barium chromium oxide Ba$_{2}$Cr$_{7}$O$_{14}$ (space group #166) by r2SCAN+U -> D(E$_{F}$) 0.13 per eV per atom
scandium hafnium silicide ScHf$_{2}$Si$_{2}$ (space group #127) by r²SCAN -> D(E$_{F}$) 0.64 per eV per atom
nickel platinum germanide Ni$_{9}$PtGe$_{2}$ (space group #123) by r²SCAN -> D(E$_{F}$) 1.13 per eV per atom
intermetallic Zr$_{2}$Au (space group #12) by r²SCAN -> D(E$_{F}$) 0.47 per eV per atom
intermetallic Ti$_{6}$Fe$_{5}$Ni (space group #65) by r²SCAN -> D(E$_{F}$) 0.49 per eV per atom
vanadium chromium boride V$_{3}$Cr$_{3}$B$_{4}$ (space group #38) by r²SCAN -> D(E$_{F}$) 0.42 per eV per atom
BaPd4Ag2 (space group I4/mmm) by r²SCAN -> D(E$_{F}$) 0.35 per eV per atom
intermetallic Ti$_{2}$RhAuAl$_{2}$ (space group #187) by r²SCAN -> D(E$_{F}$) 0.47 per eV per atom
D024 HfPd$_{3}$ (space group #194) by r²SCAN -> D(E$_{F}$) 0.15 per eV per atom
yttrium zirconium germanide YZrGe (space group #129) by r²SCAN -> D(E$_{F}$) 0.67 per eV per atom
intermetallic Hf$_{2}$Rh$_{3}$Zn (space group #164) by r²SCAN -> D(E$_{F}$) 0.66 per eV per atom
La2AgSi2 (space group P4/mbm) by r²SCAN -> D(E$_{F}$) 0.60 per eV per atom